First-principles data

Within r²SCAN, FeCoB2 (Pmn21) (-1.5% biaxial strain in the (010) plane) is found to have a magnetic moment per atom of 0.34 μB/atom. Sr3Ti2PbO9 (No. 123) was studied in r²SCAN, where its theoretical min. direct gap equals 1.667 eV.